Computed values

Hf2WPt in P4/mmm | PBEsol | N(E) within ~0.2 eV of E$_F$: 0.669 states/eV per atom | Fermi-surface average of v$_F$: 4.571 10⁵ m/s | arithmetic mean of the Voigt and Reuss shear moduli: 72.55 GPa | E$_{VRH}$: 193.7 GPa | elastic stiffness c11: 276.7 GPa | elastic stiffness c12: 176.3 GPa
γ-MoC in No. 187, uniaxially strained by +2% along [1$\bar{1}$00] | PBEsol | N(E) within ~0.2 eV of E$_F$: 0.216 states/eV per atom | Fermi-surface average of v$_F$: 5.640 10⁵ m/s | strain-induced change in total energy: 7.357 meV atom⁻¹ | σ (uniaxial, tension positive): 11.28 GPa
TaAs in No. 62 | r²SCAN | N(E) within ~0.2 eV of E$_F$: 0.365 states/eV per atom
Rh$_5$PtNi$_4$ in No. 156, uniaxially strained by -3.6% along [0001] | LDA | N(E) within ~0.2 eV of E$_F$: 1.878 states/eV per atom | degree of spin polarisation around E$_F$: -2.84 % | max. atomic spin moment m$_s$: 0.597 Bohr magnetons
TiNbGa$_2$As$_2$ in No. 99, at the lattice parameters of TiNbSi$_2$As$_2$ | revTPSS | N(E) within ~0.2 eV of E$_F$: 0.447 states/eV per atom
Au$_2$In$_5$ in No. 12 | r²SCAN | N(E) within ~0.2 eV of E$_F$: 0.376 states/eV per atom
YCo$_2$B$_2$ in No. 70 | v2-sregTM | N(E) within ~0.2 eV of E$_F$: 0.463 states/eV per atom
CdSnSSe in Pmm2 | LDA | N(E) within ~0.2 eV of E$_F$: 0.271 states/eV per atom
Cr5Al2CN2 in R-3m | HSE06 (remark: not the ground state) | N(E) within ~0.2 eV of E$_F$: 0.229 states/eV per atom | degree of spin polarisation around E$_F$: -33.51 % | max. atomic spin moment m$_s$: 2.586 Bohr magnetons
TaNiGa in No. 189 | MN15-L | N(E) within ~0.2 eV of E$_F$: 0.444 states/eV per atom
LuPd$_5$Ge$_2$ in No. 71 | PBEsol | N(E) within ~0.2 eV of E$_F$: 0.416 states/eV per atom
B2 RuAl in Pm-3m, +0.8% biaxial strain in the (110) plane | PBEsol+SOC | N(E) within ~0.2 eV of E$_F$: 0.784 states/eV per atom | Fermi-surface average of v$_F$: 5.523 10⁵ m/s
IrNiPd4 in Amm2, no. 38 | PBEsol | N(E) within ~0.2 eV of E$_F$: 1.877 states/eV per atom | degree of spin polarisation around E$_F$: -33.85 % | max. atomic spin moment m$_s$: 0.881 Bohr magnetons
MgTi$_3$Pt$_4$ in No. 166 | r²SCAN | N(E) within ~0.2 eV of E$_F$: 0.705 states/eV per atom
As2Ga2S3Te3 in R3m | mBEEF | N(E) within ~0.2 eV of E$_F$: 0.134 states/eV per atom
Fe$_3$In in No. 223, at the lattice parameters of Fe$_3$Cd | v2-sregTM | N(E) within ~0.2 eV of E$_F$: 0.562 states/eV per atom | degree of spin polarisation around E$_F$: -26.11 % | max. atomic spin moment m$_s$: 2.568 Bohr magnetons